Calculated properties

According to r2SCAN, the V_O–Nb_Zr complex in monoclinic zirconium(IV) oxide (defect charge +1, O site with CN = 3, host d(O–Zr) = 2.05–2.16 Å) (remark: the vacancy's electrons may be shared out unevenly) has a Bader charge of one Zr atom 4.1 Å from the defect center of 2.67 e.